Within DFT (PBEsol), diffusion of the Ti vacancy along the (011) twin boundary in C54 TiSi2 (axis convention a < b < c (shortest to longest)) (remark: not checked against measurements) is found to have a defect segregation energy, E_seg, from the TiSi2 bulk to the boundary (negative for attraction) of -0.34 eV.